DFT results

With vdW-DF-C09, we obtain for GaCu3TiTa (Amm2, No. 38) an electronic density of states near the Fermi level (within about 0.4 eV) of 0.918 states/eV per atom.
Calculations on a neutral Sb-on-Pd antisite (site 1 of 4) in Pd9Nb2Sb (P4/mmm, No. 123) (24 atoms/cell) with PBEsol yield an electronic density of states near the Fermi level (within about 0.4 eV) of 0.663 states/eV per atom.